Simulation summary

r2SCAN+rVV10 run on C7H15N3O6 (P1, triclinic) finished: distance to the next valence band = 0.11 eV
r2SCAN+rVV10 run on Cl6Cs2IrK (Fm-3m, cubic) finished: distance to the next valence band = 0.00 eV
r2SCAN+rVV10 run on CdMoO6Te (P-42_1m, tetragonal) finished: distance to the next valence band = 0.00 eV
DFT-r2SCAN run on NZP-type O12P3RbZr2 finished: distance to the next valence band = 0.00 eV
DFT-r2SCAN run on O3Sm2 (P-3m1, trigonal) finished: distance to the next valence band = 0.27 eV
r2SCAN+rVV10 run on CsGeSe3Y (P2_1/m, monoclinic) finished: distance to the next valence band = 0.40 eV
DFT-r2SCAN run on CuS2Sc (Pnma, orthorhombic) finished: distance to the next valence band = 0.00 eV
DFT-r2SCAN run on Ba2GaTaO6 (R-3m) finished: distance to the next valence band = 0.05 eV
DFT-r2SCAN run on CaF8PbZn2 (I-4, tetragonal) finished: distance to the next valence band = 1.08 eV
DFT-r2SCAN run on AgAl2CuO4 (P-6m2, hexagonal) finished: distance to the next valence band = 0.96 eV
DFT-r2SCAN run on HoPrS3 (Cmcm, orthorhombic) finished: distance to the next valence band = 0.26 eV
r2SCAN+rVV10 run on K4Nb2OS10 (Pca21) finished: distance to the next valence band = 0.00 eV
r2SCAN+rVV10 run on Br6GaRb2Tl3 (C2/m, monoclinic) finished: distance to the next valence band = 0.61 eV
DFT-r2SCAN run on AcN3NaNb (C2/c, monoclinic) finished: distance to the next valence band = 0.23 eV
DFT-r2SCAN run on UN2 (Fm-3m) finished: distance to the next valence band = 1.69 eV
DFT-r2SCAN run on O6Pb2TiZr (I4mm, tetragonal) finished: distance to the next valence band = 0.50 eV